Calculated properties

Formula	Space group	Method	Long-wavelength refractive index	High-frequency dielectric constant	Optical constant n at 589 nm	Δn (long-wavelength limit)	Optical anisotropy Δn (589 nm)	Abbe number
SrMg2Hf2O7	I4/mmm	r²SCAN shifted to the HSE06 gap	1.89	3.57	1.92	0.014	0.017	46